Calculated properties

a-Si₃N₄ with 4.3 NH₂/nm² and 4.3 NH/nm², reaction N-H* + Hf(NEtMe)4 → N-Hf(NEtMe)3* + HNEtMe (Hf(NEtMe)4 = tetrakis(ethylmethylamido)hafnium) at a full inhibitor layer of acetic acid (bound by AcOH + NH2* → C2H3O2* + NH3; 4.3 per nm²), less one molecule per cell,, cell footprint 1.16 nm², gas pressure set to 10 Pa / transition-state theory on optB88-vdW//r2SCAN+rVV10 (remark: not checked against measurements; crowded by its periodic images; its edge-sharing tetrahedra may be unusually reactive; one patch of a glass that a learned potential made; the slab has a lower form; with estimated vibrations) / base-10 logarithm of the per-site net rate in s⁻¹ at 150 °C, assuming no competing reactions -3.5 / base-10 logarithm of the per-site net rate in s⁻¹ at 250 °C, assuming no competing reactions -3.8 / base-10 logarithm of the per-site net rate in s⁻¹ at 350 °C, assuming no competing reactions -4.1
cleavage of the Hf–O bond by aqueous OH⁻ in the Hf(OH)₃-OHf(OH)₃ cluster model of HfO₂, no further explicit waters, etchant at 1 mol/L, hydrolysis / r2SCAN-D4/SMD//B3LYP-D4 (remark: this method missed its lab check; includes the metal's uptake of water; the metal may hold too few waters; with so few waters the separated reactants lie too high, so the etchant seems too reactive; forms with a further bridge, which can be much lower, were left out) / ΔG of the reactant complex vs. separated reactants (25 °C) -100.9 kJ mol⁻¹ / Gibbs energy of activation Δ‡G from separated reactants (hafnium–oxygen bond cleavage, T = 25 °C) -11.3 kJ mol⁻¹ / product-complex free energy at 25 °C, referenced to the free reactants -15.3 kJ mol⁻¹
capture of a free electron by vapor-phase HONO with dissociation to NO⁻ + OH, parent molecule: nitrous acid / CCSD(T)//ωB97X-D3(BJ) (remark: not checked against measurements) / thermodynamic threshold energy at 0 K 2.00 eV
solid Ti(C16H34N2O2)(OiPr)2 (C16H34N2O2 has SMILES CN(CCN(C)CC([O-])C(C)(C)C)CC([O-])C(C)(C)C), molecular crystal, space group P-1, 2 formula units per primitive cell / rev-vdW-DF2 / ρ 1.169 g/cm3
zinc telluride (F-43m), H-H pair (Hᵢ–Hᵢ), lowest formation energy configuration for each q / DD-r2SCAN (remark: not checked against measurements) / relaxation volume ΔV_rel of the 0 charge state 6.4 Å3 / (dE_f/dε_∥)_min over orientations, (001) biaxial strain, tension positive, q = 0 -23 meV/% / upper bound over defect orientations of the formation energy change per unit tensile biaxial strain in the (001) plane, defect charge 0 -16 meV/% / rate of change of the formation energy with uniaxial-stress tensile strain along [110], q = 0, lowest value over orientations -11 meV/% / highest slope of formation energy vs. tensile strain among defect orientations, uniaxial stress along [110], charge 0 -8 meV/%
gas-phase reaction Al(CH3)2Cp → Al(CH2)Cp + CH4 / CCSD(T)//PBE0-D3(BJ) (remark: not checked against measurements) / reaction enthalpy at 298 K 222.8 kJ mol⁻¹
amorphous In-Ga-Zn-O (In:Ga:Zn = 1:1:2), Ga atom (neighbours O at 1.82, 1.83, 1.85 and 1.91 Å; nearest metal Ga at 2.91 Å; 2.4 Å from the defect) at interstitial H (charge +1; as a hydroxyl; nearest metals Ga at 2.4 Å, Ga at 2.6 Å, In at 2.8 Å, Zn at 3.1 Å and In at 3.3 Å) / HSE06 on r2SCAN geometries (remark: such values missed their lab check; a learned potential made the glass) / ⁷¹Ga C_Q 18.1 MHz / asymmetry parameter of the nuclear quadrupole interaction 0.07
Mg atom inserted into amorphous In₂O₃, charge +2, Fermi level at the gap centre, ⟨lowest-energy site⟩ averaged over the simulation cells / PBEsol on r2SCAN geometries (remark: not checked against measurements; a learned potential made the glass) / solution energy relative to bulk Mg -5.21 eV / formation energy with μ_Mg set to the energy of an isolated Mg atom -6.92 eV
the gas-phase abstraction Ru(EtCp)(dmpd) + H → Ru(cyclo[C(CHCH3)CHCHCHCH])(dmpd) + H2, dmpd: 2,4-dimethylpentadienyl / transition-state theory with Eckart tunneling on ωB97M-V//ωB97X-D3(BJ) (remark: not checked against measurements) / log10 of the ratio of reaction rate to collision rate at 100 °C in the high-pressure limit -5.7 / log10 of the ratio of reaction rate to collision rate at 200 °C in the high-pressure limit -5.1 / log10 of the ratio of reaction rate to collision rate at 300 °C in the high-pressure limit -4.6 / log10 of the ratio of reaction rate to collision rate at 400 °C in the high-pressure limit -4.2
low-density amorphous structure of InGaZnO₄ at 5.24 grams per cubic centimetre, O atom (bonded to 1 In, 1 Ga and 1 Zn at 1.82 to 2.11 Å) (the higher in coupling of 2 such), melt-quench model no. 1, without defects / HSE06 on r2SCAN geometries (remark: such values missed their lab check; a learned potential made the glass) / ¹⁷O quadrupolar coupling constant C_Q 5.00 MHz
silicon carbide (P6₃mc), prismatic stacking fault (PSF) on the (11-20) plane, 1/2[1-101] shift, periodic faults 31 Å apart / HSE06 on r2SCAN geometries (remark: not checked against measurements) / calculated band gap reduction 0.080 eV / ΔE_v relative to the perfect crystal 0.073 eV / ΔE_c relative to the perfect crystal (positive = higher in energy) -0.007 eV / calculated reference band gap, defect-free bulk 3.160 eV
CHF3 adsorbed on amorphous HfO2 with 6.7 OH per nm², coverage 0.84 per nm², intact / rev-vdW-DF2//r2SCAN+rVV10 (remark: not checked against measurements; one small patch, and a learned potential made the glass) / E_ad (negative values indicate attraction to the surface) -0.51 eV
uncharged 180° domain wall in an SnS-type monolayer of SnTe, at +4% strain along the armchair axis with the other axis held, started between two rows, two walls per 6 cells / r2SCAN+rVV10 (remark: not checked against measurements; the wall may be at a saddle, and functionals differ widely) / domain-wall energy per unit length (negative when stripes are favoured) 42.69 meV/Å / polar displacement ratio u_max/u_0 (peak between walls over uniform layer) 0.72
the second transition state in the aqueous cleavage of the Si-N bond of Si(NH2)2F-NHSiH3 (a cluster model of silicon nitride) by H2PO4⁻, 3 further explicit waters, etchant at 1 mol/L, associative path; at this point: H transfer / ωB97M-V/SMD//B3LYP-D4 / Si-N WBO (bond to leaving group) 0.56 / IAO net charge q(Si) of the central atom 1.81 e / intrinsic atomic orbital (IAO) charge of the departing nitrogen -1.07 e
the aqueous cleavage of the Ge-O bond of Ge(OH)2F-OGe(OH)3 (a cluster model of GeO2) by HF2⁻, 3 further explicit waters, etchant at 1 mol/L, associative path / r2SCAN-D4/SMD//B3LYP-D4 (remark: this method missed its lab check) / ΔG of the reactant complex vs. separated reactants (25 °C) -7.9 kJ mol⁻¹ / Gibbs free energy of the first transition state (Ge-F bond formation and H transfer) relative to the separated reactants at 25 °C -6.2 kJ mol⁻¹ / G(first intermediate, adduct) − G(separated reactants) at 25 °C -38.3 kJ mol⁻¹ / G(TS2) − G(separated reactants) for the Ge–F bond-forming and H-transfer step at 25 °C -9.2 kJ mol⁻¹ / relative Gibbs energy of the adduct INT2 (25 °C, separated reactants as zero) -29.6 kJ mol⁻¹ / relative free energy ΔG of the adduct INT3 at 25 °C with the separated reactants as reference -27.1 kJ mol⁻¹
the gas-phase dissociation H2S⁺ → SH + H⁺ / ωB97M-V//ωB97X-D3(BJ) (remark: not checked against measurements) / ΔE_diss(0 K) 6.93 eV